Simulation summary

Q: What does hybrid DFT (HSE06) give for NaYO<sub>2</sub> (space group R-3m)?
A: The calculated E<sub>g</sub> (direct) is 6.001 eV.

Q: What does hybrid DFT (HSE06) give for Ba5Bi2OTe (space group P4/mmm)?
A: The unit cell dimension a is 5.238 Å, the c lattice constant is 12.89 Å, the ρ is 5.861 g/cm^3 and the nearest-neighbor distance averaged over all atoms is 3.170 Å.

Task: estimate the DFT-PBEsol result for double perovskite LiLa<sub>2</sub>TaO<sub>6</sub> (at 12 GPa).
Answer: calculated band gap 3.78 eV

Task: estimate the DFT (LDA) result for VPtS<sub>3</sub>Se (space group Pm) (on the lattice of SnPtS3Se).
Answer: net magnetization 0.18 μ_B/atom

Task: estimate the MACE-MPA-0 (machine-learned potential) result for HfPd<sub>2</sub>In (space group P4/mmm) (+0.8% biaxial strain in the (001) plane).
Answer: E<sub>strain</sub> 1.199 meV atom⁻¹ and mean in-plane stress (negative in compression) 1.297 GPa

Task: estimate the DFT (LDA) result for Mg<sub>2</sub>Cd<sub>2</sub>ZnTe<sub>5</sub> (space group R3m).
Answer: density of states within about 0.2 eV of the Fermi energy 0.356 states/eV per atom

Task: estimate the LAK result for Y<sub>2</sub>AlBN<sub>4</sub> (space group P-6m2).
Answer: density of states within about 0.2 eV of the Fermi energy 0.528 states/eV per atom

Q: What does DFT-PBEsol give for UAu<sub>2</sub>Sn (space group R-3m) (+0.75% uniaxial strain along [1-100])?
A: The c lattice constant is 11.99 Å, the ρ is 14.88 g/cm^3, the nearest-neighbor distance averaged over all atoms is 2.988 Å, the d<sub>min</sub>(Au–first shell) is 2.983 Å, the longest Au bond length in the first coordination shell is 3.027 Å and the mean lateral strain ε<sub>lat</sub> is -0.312 %.

Task: estimate the SevenNet-0 (machine-learned potential) result for Hf<sub>3</sub>Mo<sub>2</sub>C<sub>3</sub>N<sub>2</sub> (space group I4/mmm) (remark: without LO-TO splitting).
Answer: maximum zone-center phonon frequency (no LO-TO splitting) 527 cm^-1

Q: What does DFT-PBEsol give for Ga<sub>6</sub>NAs<sub>5</sub> (space group P3m1) (on the lattice of Ga6NP5)?
A: The calculated band gap is 0.00 eV.

Q: What does DFT-PBEsol give for RbZn<sub>4</sub>As<sub>3</sub> (space group P4/mmm) (+1% biaxial strain in the (001) plane) (remark: without LO-TO splitting)?
A: The maximum zone-center phonon frequency (no LO-TO splitting) is 223 cm^-1.

Task: estimate the hybrid DFT (HSE06) result for CdGa<sub>7</sub> (space group Fm-3m).
Answer: calculated band gap 0.00 eV

Q: What does DFT (r2SCAN) give for InGeP (space group P6<sub>3</sub>mc)?
A: The optical reflectance for 589 nm light is 64.52 %, the real part of the complex refractive index at 589 nm is 4.129, the extinction coefficient k at 589 nm is 4.499, the real part of the complex refractive index at 193 nm is 0.684 and the extinction coefficient k at 193 nm is 2.460.

Q: What does DFT (r2SCAN) give for ZrTaGaC (space group P-6m2) (remark: doubtful)?
A: The total energy minus that of the P-3m1 configuration in which 0% of pairs are unlike is 7.248 meV atom⁻¹.

Task: estimate the DFT (LDA) result for MnTiMoCo (space group P4mm).
Answer: element-resolved orbital moment for the most magnetic element 0.015 Bohr magnetons

Task: estimate the DFT (r2SCAN) result for chalcopyrite MgGeP<sub>2</sub>.
Answer: volume 22.0 Å3/atom

Task: estimate the DFT-PBEsol result for InScB<sub>2</sub>N<sub>4</sub> (space group P3m1) (remark: without LO-TO splitting).
Answer: maximum zone-center phonon frequency (no LO-TO splitting) 1169 cm^-1

Q: What does hybrid DFT (HSE06) give for TiNb2Ru4Al (space group R-3m) (-1% biaxial strain in the (0001) plane)?
A: The density of states within about 0.2 eV of the Fermi energy is 0.200 states/eV per atom, the E<sub>strain</sub> is 4.138 meV atom⁻¹ and the mean in-plane stress (negative in compression) is -4.686 GPa.

Q: What does HSE06+D3 give for Ga<sub>7</sub>AlS<sub>8</sub> (space group P3m1) (+2% biaxial strain in the (0001) plane, other dimensions held)?
A: The calculated band gap is 2.22 eV.

Q: What does PET-MAD-S 1.6 (machine-learned potential) give for Nb<sub>2</sub>VN<sub>3</sub> (space group R32) (+0.8% uniaxial strain along [1-100])?
A: The volume is 10.3 Å3/atom.

Q: What does PET-OMat-S (machine-learned potential) give for AgCuHgGeS<sub>4</sub> (space group Ama2)?
A: The lowest zone-center optical phonon frequency (negative if imaginary) is 20.51 cm^-1.

Q: What does DFT (r2SCAN) give for NiCo<sub>3</sub>Ge<sub>3</sub>Si (space group R3) (-2.4% biaxial strain in the (10-10) plane)?
A: The density of states within about 0.2 eV of the Fermi energy is 0.398 states/eV per atom, the E<sub>strain</sub> is 14.93 meV atom⁻¹ and the mean in-plane stress (negative in compression) is -8.798 GPa.

Q: What does DFT (LDA) give for CrWN<sub>2</sub> (space group Cm)?
A: The net magnetization is 0.00 μ_B/atom.

Q: What does hybrid DFT (HSE06) give for Pb5CdSe3Te3 (space group P3m1) (-3% biaxial strain in the (11-20) plane)?
A: The volume is 29.9 Å3/atom.

Q: What does DFT-PBEsol give for Sr2AlNbO6 (space group Fm-3m) (+3% biaxial strain in the (001) plane)?
A: The E<sub>strain</sub> is 20.64 meV atom⁻¹ and the mean in-plane stress (negative in compression) is 8.960 GPa.

Task: estimate the PET-OMat-S (machine-learned potential) result for Ag<sub>3</sub>AuZn (space group C2/c).
Answer: Hill-averaged shear modulus G<sub>H</sub> 16.76 GPa, Young's modulus (Voigt–Reuss–Hill average) 47.45 GPa, Hill-averaged Poisson ratio 0.416, longitudinal acoustic velocity (polycrystalline average) 3.209 km s⁻¹, shear sound speed (polycrystalline) 1.219 km s⁻¹ and Debye temperature Θ<sub>D</sub> from the average sound velocity 159.3 K

Task: estimate the r²SCAN+SOC result for PbNbS<sub>3</sub> (space group Pm-3m).
Answer: enthalpy of formation -0.69 eV atom⁻¹

Q: What does rSCAN give for Sc<sub>2</sub>Ti<sub>2</sub>O<sub>7</sub> (space group Fd-3m)?
A: The calculated E<sub>g</sub> (direct) is 2.897 eV.

Task: estimate the DFT (r2SCAN) result for HfZrTi2Pd4Cu4Zn4 (space group I-42m).
Answer: ρ 9.182 g/cm^3, nearest-neighbor distance averaged over all atoms 2.647 Å, unit cell dimension a 6.143 Å, c lattice constant 12.53 Å and average distance from the Zn site to its first coordination shell 2.791 Å

Q: What does DFT (r2SCAN) give for Pb<sub>2</sub>Nb<sub>2</sub>O<sub>7</sub> (space group C2/m)?
A: The electron effective mass m* is 1.09 m_0.

Task: estimate the DFT (r2SCAN) result for C15 EuRh<sub>2</sub> (-2.4% biaxial strain in the (001) plane).
Answer: net magnetization 2.08 μ_B/atom

Task: estimate the DFT (r2SCAN) result for MgPb<sub>3</sub>SnTe<sub>5</sub> (space group R3m).
Answer: m<sub>h</sub>* (harmonic average over directions) 0.130 m_0